Computed values

| Crystal | Symmetry | System | Method | Remark | Result |
|---|---|---|---|---|---|
| Nb₂Cu₄K₂TeSe₇ | #1 | near configuration | r²SCAN | - | calculated largest energy gap near the Fermi level 1.549 eV; calculated E_LUMO − E_HOMO 1.549 eV |
| W3GeSi5 | - | (110) film, about 9 Å thick, with Pt for the outermost Ge | BEEF-vdW | - | calculated electronic band gap 0.00 eV |
| hafnium titanium carbide Hf₂TiC₂ | #12 | (001)-oriented surface, 11.7 Å thick | r2SCAN+SOC | - | N(E) within ~0.2 eV of E_F 0.427 states/eV per atom |
| tantalum tungsten nitride Ta₂WN₃ | #187 | (112̄0)-oriented surface, 7.3 Å thick | GGA-PBEsol | - | calculated electronic band gap 0.00 eV |
| CrK₂OF₅ | #63 | - | r²SCAN | - | maximum atom-resolved spin moment 0.940 μ_B |
| Ca-Mg-Y compound Ca₅Mg₄Y | #123 | (101)-oriented surface, 7.6 Å thick | GGA-PBEsol | doubtful: the cells may differ in a second way, such as a distortion that only some of them made, so their differences needn't come from the stated change | workfunction 2.93 eV |
| niobium molybdenum carbide Nb₂Mo₁₆C₉ | #12 | near configuration | r²SCAN | - | N(E) within ~0.4 eV of E_F 0.576 states/eV per atom; pair interaction energy (negative = attractive) 0.066 eV |
| Cr₂TiTe₂S₄ | #8 | - | rVV10 | - | N(E) within ~0.4 eV of E_F 0.493 states/eV per atom; spin polarization around the Fermi energy 56.62 %; maximum atom-resolved spin moment 2.516 μ_B; mixing enthalpy with respect to C2/m TiCr₂Te₆ and C2/m TiCr₂S₆ -11.06 meV atom⁻¹ |
| niobium vanadium phosphide NbVP | #157 | neutral missing niobium atom, simulation box of 27 atoms | HSE06 | - | N(E) within ~0.4 eV of E_F 0.539 states/eV per atom |
| Sr-Mg-Au compound SrMg₆Au₄ | #187 | neutral interstitial oxygen, simulation box of 33 atoms | r²SCAN | - | N(E) within ~0.4 eV of E_F 0.374 states/eV per atom |
| WMo3S2Se6 | Pm | neutral Se vacancy (site 2 of 6), 24-atom cell, from the pure elements | SCAN+rVV10 | doubtful: it includes the strain energy of another functional's geometry | formation energy E_f 2.98 eV |
| La₂AsSe | #141 | - | GGA-PBEsol | - | N(E) within ~0.4 eV of E_F 0.425 states/eV per atom |
| Hf2ZrTaFe8 | P3m1 | - | GGA-PBEsol | - | second-order elastic constant C13 126.0 GPa; second-order elastic constant C33 342.3 GPa; second-order elastic constant C44 80.68 GPa; maximum atom-resolved spin moment 1.567 μ_B; Hill-averaged Poisson ratio 0.304 |
| Co-Ni-Cu compound Co₄Ni₈Cu | #12 | (100)-oriented surface, 11.6 Å thick | GGA-PBEsol | - | magnetic moment per atom 0.93 μ_B/atom |
| hexagonal WS₂ | - | tungsten-site erbium, 1 in every 8 substituted | DSH | doubtful: the run may have ended in a false, metastable or unconverged electronic or spin state | total magnetization of the cell 5.5 μ_B; maximum atom-resolved spin moment 4.135 μ_B |
| NiCaAsN(100) surface | #129 | 3.7 Å thick | MACE-MPA-0 (machine-learned potential) | - | surface energy 0.90 J/m2 |
| Cd2SSe | I-42d | (110) surface, 8.4 Å film | MS-B86bl | doubtful: it includes the strain energy of another functional's geometry | surface energy 0.24 J/m2 |
| Ti-Sn compound Ti₃Sn | #221 | - | BEEF-vdW | - | N(E) within ~0.4 eV of E_F 1.529 states/eV per atom |
| RuAsP | #10 | neutral arsenic antisite on the ruthenium site (next to 2 As and 4 P), pure-element reservoirs, 24-atom supercell | GGA-PBEsol | - | formation energy E_f 4.35 eV |
| Mg-La-In compound Mg₂La₃In | #12 | indium-site mercury, 1 in every 4 substituted | r²SCAN | - | substitution energy E_sub 0.21 eV |
| TiTaNbCo9 | P4mm | - | GGA-PBEsol | - | N(E) within ~0.4 eV of E_F 1.196 states/eV per atom |
| CaLa4Au5 | P4/mmm | - | GGA-PBEsol | without LO-TO splitting | highest optical phonon frequency at Γ 179 1/cm |
| Cd₂PbSeTe₂ | #8 | - | PET-OMat-S+D3(BJ) (machine-learned potential) | - | lowest zone-centre optic mode frequency (negative when imaginary) 18.14 1/cm |
| hexagonal delafossite CuScO₂ | - | scandium-site calcium, 1 in every 8 substituted | EV93 | - | total magnetization of the cell 1.003 μ_B; maximum atom-resolved spin moment 0.119 μ_B |
| titanium molybdenum telluride TiMo₃Te₈ | #25 | tellurium-site antimony (site 3 of 4), 1 in every 16 substituted | LDA | doubtful: it includes the strain energy of another functional's geometry | substitution energy E_sub 1.08 eV |
| barium copper hafnium selenide BaCu₂HfSe₄ | #23 | (001)-oriented surface, 12.7 Å thick | HSE06 | - | calculated direct band gap 2.724 eV |
| Y-Ir-Pb compound Y₅Ir₂Pb | #69 | neutral missing yttrium atom (site 2 of 3), pure-element reservoirs, 32-atom supercell | HSE06 | doubtful: it includes the strain energy of another functional's geometry | formation energy E_f 2.43 eV |
| α-WO₃ | #129 | tungsten-site rhodium, 1 in every 8 substituted | GGA-PBEsol | doubtful: the cell isn't fully relaxed | total magnetization of the cell 3 μ_B; maximum atom-resolved spin moment 0.779 μ_B |
| WNb₃SeTe₇ | #8 | neutral tellurium interstitial, pure-element reservoirs, 36-atom supercell | TM | doubtful: it includes the strain energy of another functional's geometry | formation energy E_f 1.73 eV |
| NiSi | Pmmn | Co substituting for Si, 12.5% Co | HISS | - | N(E) within ~0.4 eV of E_F 0.150 states/eV per atom; spin polarization around the Fermi energy 7.94 %; total magnetization of the cell 1.833 μ_B; maximum atom-resolved spin moment 1.792 μ_B |
| In₂PAs | #156 | phosphorus-site silicon (site 3 of 4), 1 in every 12 substituted | r²SCAN | doubtful | total magnetization of the cell 0.211 μ_B; maximum atom-resolved spin moment 0.030 μ_B |
| alpha-TiCl₃ | - | freestanding sheet, 1-layer | rev-vdW-DF2 | - | magnetic moment per atom 0.25 μ_B/atom |